Computed values

1. surface reaction CH$_{3}$CH(CH$_{3}$)OH_ads → CH$_{3}$CH(CH$_{2}$)OH_ads + H_ads on Ru(0001) with 4.9 × 10¹⁴ cm⁻² of preadsorbed C$_{2}$H$_{5}$, simulation cell of 1.02 nm² in the surface plane: harmonic transition-state theory on r²SCAN+rVV10//rev-vdW-DF2 (remark: the same calculation in rev-vdW-DF2 missed its lab check on clean surfaces' barriers; the layer has a lower arrangement that the search missed; the search may have missed a lower arrangement of the layer; any barrier to entering the layer is left out; may be too fast, as any rise to the separated fragments isn't counted) log₁₀ of the reaction probability per gas-surface collision at 300 °C, without blocking by the layer -4.9